First-principles data

We ran HISS on the (11-20) surface plane of Ga₄InNAs₄ in R3m (thickness t = 3.9 Å) and found that its calculated band gap is 2.79 eV.
When Se_Br (next to 1 Fe) in FeCs₃Br₅ in I4/mcm (on 1 of 20 sublattice sites) is calculated with r2SCAN meta-GGA, the calculated gap between filled and empty levels is 0.341 eV.
We ran HSE06+D3(BJ) on Cd_In in ordered In₀.₅Ga₀.₅Se in Pmma (on 1 of 8 sublattice sites) (remark: doubtful) and found that its net spin moment of the cell is 0.500 μB and its largest spin moment on one atom is 0.086 μB.
When Te_Mo[0] (site 1 of 2) in VMo₂WTe₈ in P1 (24 atoms/cell) is calculated with r2SCAN+rVV10, the density of states within about 0.4 eV of the Fermi level is 0.413 states/eV per atom, the spin polarisation near the Fermi level is -19.61 %, the net spin moment of the cell is 2.465 μB and the largest spin moment on one atom is 1.244 μB.
When the (010) surface plane of ZnTe in Pmmn (thickness t = 6.6 Å) is calculated with BEEF-vdW, the surface energy is 0.15 J/m². In experiments on ZnTe (F-43m), the surface energy is 0.56 J/m² ((110) face, fracture energy, fracture experiments).
We ran DFT (PBEsol) on the (11-20) surface plane of BiSrO₃ in R-3 (thickness t = 6.1 Å) and found that its surface energy is 0.65 J/m².
When the (010) surface plane of Bi₃AsS₃ in P2₁/m (thickness t = 8.2 Å) is calculated with r2SCAN+D3(BJ), the ionization potential is 5.11 eV.
We ran DD-r2SCANH on NaH₃Si₂O₆ in Fdd2 and found that its calculated band gap is 9.76 eV.